Crystal	Method	Remark	Result
film of Ag(001) on LaAlO₃(101̄0)	r2SCAN+rVV10 with HSE06 band edges	-	electron barrier 1.64 eV
VPt₂–ZnSe(110) interface	r2SCAN with HSE06 band edges	this method failed its lab check	electron barrier 0.90 eV; hole barrier 1.40 eV
Fm-3m TaN(100) on Cc Ga2S3(010)	r2SCAN+rVV10 with HSE06 band edges	this method failed a lab check: a barrier's change between two metals on one substrate	electron barrier 1.13 eV; hole barrier 1.85 eV
Zr₅Ge₃–Ge(100) interface	r2SCAN with HSE06 band edges	-	electron barrier 0.56 eV; hole barrier 0.10 eV
LaPd3 on InAlAs2(110)	r2SCAN with HSE06 band edges	this method failed its lab check	electron barrier 0.69 eV; hole barrier 0.67 eV
TaN(101̄1) [P6̄m2] on Tl₂BeF₄(001) [Pnma]	r2SCAN+rVV10 with HSE06 band edges	this method failed a lab check: a barrier's change between two metals on one substrate	electron barrier 1.63 eV; hole barrier 3.44 eV
Cu(100) [Fm3̄m] on Li₃NbO₄(100) [I4̄3m]	r2SCAN+rVV10 with HSE06 band edges	this method failed a lab check: a barrier's change between two metals on one substrate	electron barrier 1.35 eV; hole barrier 4.14 eV
Pt₃Pb–InAlAs₂(001) interface	r2SCAN with HSE06 band edges	this method failed its lab check	electron barrier 0.68 eV; hole barrier 0.68 eV
a-P₂Si₂O₉/Ge gate stack	r2SCAN with hybrid band edges	a learned potential made the glass; this method failed its lab check	electron barrier 4.149 eV; hole barrier 4.437 eV
PdGa5 on ZnO(10-10)	r2SCAN with HSE06 band edges	this method failed its lab check	electron barrier 0.00 eV; hole barrier 2.50 eV
NbCr₂–GaN(0001̄) interface	r2SCAN with HSE06 band edges	this method failed its lab check	electron barrier 0.34 eV; hole barrier 2.81 eV
P6/mmm ThNi2(10-10) on Ibam SiS2(010)	r2SCAN+rVV10 with HSE06 band edges	this method failed a lab check: a barrier's change between two metals on one substrate	electron barrier 2.33 eV; hole barrier 1.55 eV
Ba₃SnO(100) [Pm3̄m] on Sb₂Se₃(100) [Pnma]	r2SCAN+rVV10 with HSE06 band edges	this method failed a lab check: a barrier's change between two metals on one substrate	electron barrier 0.07 eV; hole barrier 1.27 eV
TiOs on GaN(0001)	r2SCAN with HSE06 band edges	this method failed its lab check	electron barrier 0.37 eV; hole barrier 2.78 eV
Ti₄P₃–AlGaN₂(0001) interface	r2SCAN with HSE06 band edges	this method failed its lab check	electron barrier 1.13 eV; hole barrier 3.05 eV
YPt₂(111) [Fd3̄m] on SrV₂O₆(001) [Pnma]	r2SCAN+rVV10 with HSE06 band edges	this method failed a lab check: a barrier's change between two metals on one substrate	electron barrier 0.53 eV; hole barrier 3.68 eV